*IrCl(CO)3 → *Ir(CO)3 + *Cl on Ir(111) predosed with oxygen to 7.8 atoms nm⁻² (periodic surface cell of 1.03 square nanometres) was studied in harmonic transition-state theory on rev-vdW-DF2 (remark: this method missed its lab check on clean surfaces' barriers; may be too fast, as any rise to the separated fragments isn't counted), where its log10 of the forward rate constant in s⁻¹ (200 °C) equals 4.3, its log10 of the forward rate constant in s⁻¹ (300 °C) equals 5.7, its log10 of the forward rate constant in s⁻¹ (400 °C) equals 6.7 and its log10 of the reaction probability per collision from the gas (300 °C, if the layer doesn't block it) equals 0.0. Mo(N(CH3)2)4 → Mo(N(CH3)2)3 + N(CH3)2 (all species adsorbed, Mo5Si3(110), Si termination) was studied in harmonic transition-state theory on RPBE//rev-vdW-DF2 (remark: the barrier may be far too high, as the top wasn't joined to the reactant; no saddle, as the path falls straight to the products), where its log10 of the forward rate constant in s⁻¹ (200 °C) equals 7.3, its log10 of the forward rate constant in s⁻¹ (300 °C) equals 8.1, its log10 of the forward rate constant in s⁻¹ (400 °C) equals 8.7, its log10 of the backward rate constant in s⁻¹ (300 °C, per site at unit coverages) equals 1.2 and its log10 of the reaction probability per collision from the gas (300 °C) equals -14.6. Within harmonic transition-state theory on r2SCAN+rVV10//rev-vdW-DF2, the reaction Hf(NH3)Br* → HfBr* + NH3* on Hf/N-terminated HfN(100) (remark: the same calculation in rev-vdW-DF2 missed its lab check on barriers) is found to have a log10 of the forward rate constant in s⁻¹ (200 °C) of 3.8, a log10 of the forward rate constant in s⁻¹ (300 °C) of 5.3, a log10 of the forward rate constant in s⁻¹ (400 °C) of 6.4 and a log10 of the backward rate constant in s⁻¹ (300 °C, per site at unit coverages) of 6.6. Within harmonic transition-state theory on rev-vdW-DF2, the reaction N2H4* → NH2NH* + H* on Mo(110) precovered with 1.7 C6H6 per nm² (1.75 nm² cell) (remark: this method missed its lab check on clean surfaces' barriers) is found to have a log10 of the forward rate constant in s⁻¹ (200 °C) of 9.0, a log10 of the forward rate constant in s⁻¹ (300 °C) of 9.6, a log10 of the forward rate constant in s⁻¹ (400 °C) of 10.1 and a log10 of the backward rate constant in s⁻¹ (300 °C, per site at unit coverages) of -2.5. Within harmonic transition-state theory on optB88-vdW//rev-vdW-DF2, the reaction Ru(chd)(CO)3* → Ru(cyclo[CH2CHCHCHCHCH])(CO)3* + H* on Al-terminated RuAl(100) precovered with 16.1 H per nm² (1.61 nm² cell, chd: 1,3-cyclohexadiene) (remark: the same calculation in rev-vdW-DF2 missed its lab check on clean surfaces' barriers; may be too fast, as any rise to the separated fragments isn't counted) is found to have a log10 of the forward rate constant in s⁻¹ (200 °C) of 1.0, a log10 of the forward rate constant in s⁻¹ (300 °C) of 3.1 and a log10 of the forward rate constant in s⁻¹ (400 °C) of 4.6. the reaction Ru(cymene)(tmm)* → Ru(cyclo[C(C(CH3)2)CHCHC(CH3)CHCH])(tmm)* + H* on Ru(0001) precovered with 7.5 O per nm² (1.59 nm² cell, cymene: p-cymene, tmm: trimethylenemethane) was studied in harmonic transition-state theory on optB88-vdW//rev-vdW-DF2 (remark: the same calculation in rev-vdW-DF2 missed its lab check on clean surfaces' barriers; the barrier may be too high, as the path starts above the reactants' lowest state; may be too fast, as any rise to the separated fragments isn't counted), where its log10 of the forward rate constant in s⁻¹ (200 °C) equals -1.0, its log10 of the forward rate constant in s⁻¹ (300 °C) equals 1.4 and its log10 of the forward rate constant in s⁻¹ (400 °C) equals 3.1. CHCCHC* → CHCCH* + C* on Rh(100) was studied in harmonic transition-state theory on rev-vdW-DF2 (remark: this method missed its lab check on barriers), where its log10 of the forward rate constant in s⁻¹ (200 °C) equals 4.8, its log10 of the forward rate constant in s⁻¹ (300 °C) equals 6.3, its log10 of the forward rate constant in s⁻¹ (400 °C) equals 7.3 and its log10 of the backward rate constant in s⁻¹ (300 °C, per site at unit coverages) equals 2.6. the surface reaction MoO(OH)Br2_ads → MoO2Br2_ads + H_ads on tetragonal MoSi2(110) terminated by both Mo and Si atoms was studied in harmonic transition-state theory on r2SCAN+rVV10//rev-vdW-DF2 (remark: the same calculation in rev-vdW-DF2 missed its lab check on barriers), where its log10 of the forward rate constant in s⁻¹ (200 °C) equals 3.7, its log10 of the forward rate constant in s⁻¹ (300 °C) equals 5.3, its log10 of the forward rate constant in s⁻¹ (400 °C) equals 6.5 and its log10 of the backward rate constant in s⁻¹ (300 °C, per site at unit coverages) equals 5.0. Within harmonic transition-state theory on rev-vdW-DF2, SiH2Cl2* dissociating to SiH2Cl* + Cl* on Ni/Si-terminated NiSi(111) at 1.3 iPr-amd/nm² (1.54 nm² cell, iPr-amd: N,N'-diisopropylacetamidinate) (remark: this method missed its lab check on clean surfaces' barriers) is found to have a log10 of the forward rate constant in s⁻¹ (200 °C) of 6.3, a log10 of the forward rate constant in s⁻¹ (300 °C) of 7.3, a log10 of the forward rate constant in s⁻¹ (400 °C) of 7.9, a log10 of the backward rate constant in s⁻¹ (300 °C, per site at unit coverages) of -2.2 and a log10 of the reaction probability per collision from the gas (300 °C, if the layer doesn't block it) of -4.3. Within harmonic transition-state theory on optB88-vdW//rev-vdW-DF2, the elementary step CH3O* → CH3* + O* on the Si-terminated (210) surface of HfSi (cell with b < c < a) (remark: the same calculation in rev-vdW-DF2 missed its lab check on barriers; a structure isn't fully relaxed) is found to have a log10 of the forward rate constant in s⁻¹ (200 °C) of -0.5, a log10 of the forward rate constant in s⁻¹ (300 °C) of 1.8, a log10 of the forward rate constant in s⁻¹ (400 °C) of 3.4 and a log10 of the backward rate constant in s⁻¹ (300 °C, per site at unit coverages) of -4.7. Within harmonic transition-state theory on optB88-vdW//rev-vdW-DF2, the splitting of surface-bound NO into adsorbed nitrogen and oxygen atoms on Al-terminated NiAl(100) (remark: the same calculation in rev-vdW-DF2 missed its lab check on barriers) is found to have a log10 of the forward rate constant in s⁻¹ (200 °C) of 13.0, a log10 of the forward rate constant in s⁻¹ (300 °C) of 13.1, a log10 of the forward rate constant in s⁻¹ (400 °C) of 13.1 and a log10 of the backward rate constant in s⁻¹ (300 °C, per site at unit coverages) of -11.5. the reaction TaF5* + H* → TaF4* + HF* on Si-terminated TaSi2(10-12) precovered with 13.8 H per nm² (1.53 nm² cell) was studied in harmonic transition-state theory on RPBE//rev-vdW-DF2 (remark: the surface itself rearranges; the barrier may be too high, as the path starts above the reactants' lowest state; the layer rearranges into a higher form than its reference, and a lower one may exist; the barrier may be too low, as DFT didn't follow the whole path; DFT didn't follow the whole path; may be too fast, as any rise to the separated fragments isn't counted), where its log10 of the forward rate constant in s⁻¹ (200 °C, per site at unit coverages) equals -13.5, its log10 of the forward rate constant in s⁻¹ (300 °C, per site at unit coverages) equals -8.9 and its log10 of the forward rate constant in s⁻¹ (400 °C, per site at unit coverages) equals -5.6. Within harmonic transition-state theory on optB88-vdW//rev-vdW-DF2, the reaction PF3* → PF2* + F* on Co/Si-terminated CoSi2(110) (remark: the same calculation in rev-vdW-DF2 missed its lab check on barriers) is found to have a log10 of the forward rate constant in s⁻¹ (200 °C) of 3.4, a log10 of the forward rate constant in s⁻¹ (300 °C) of 5.0, a log10 of the forward rate constant in s⁻¹ (400 °C) of 6.1, a log10 of the backward rate constant in s⁻¹ (300 °C, per site at unit coverages) of 5.0 and a log10 of the reaction probability per collision from the gas (300 °C) of -0.1. Within harmonic transition-state theory on RPBE//rev-vdW-DF2, the reaction TaH(NH3)Cp2* → Ta(NH3)Cp2* + H* on N-terminated ε-TaN(10-11) (remark: an adsorbate's ring lies on the surface, and has nearly left its metal; the barrier may be far too high, as the path may not begin at the reactant's lowest pose) is found to have a log10 of the forward rate constant in s⁻¹ (200 °C) of 5.3, a log10 of the forward rate constant in s⁻¹ (300 °C) of 6.5 and a log10 of the forward rate constant in s⁻¹ (400 °C) of 7.4. CCHCHC* → CHCHC* + C* on Al-terminated Ni2Al3(10-11) was studied in harmonic transition-state theory on rev-vdW-DF2 (remark: this method missed its lab check on barriers), where its log10 of the forward rate constant in s⁻¹ (200 °C) equals -2.2, its log10 of the forward rate constant in s⁻¹ (300 °C) equals 0.4, its log10 of the forward rate constant in s⁻¹ (400 °C) equals 2.3 and its log10 of the backward rate constant in s⁻¹ (300 °C, per site at unit coverages) equals -3.1. the reaction COOH* → CO2* + H* on Al/Cu-terminated θ-CuAl2(101) was studied in harmonic transition-state theory on optB88-vdW//rev-vdW-DF2 (remark: the same calculation in rev-vdW-DF2 missed its lab check on barriers), where its log10 of the forward rate constant in s⁻¹ (200 °C) equals 5.6, its log10 of the forward rate constant in s⁻¹ (300 °C) equals 6.9, its log10 of the forward rate constant in s⁻¹ (400 °C) equals 7.9 and its log10 of the backward rate constant in s⁻¹ (300 °C, per site at unit coverages) equals 2.6.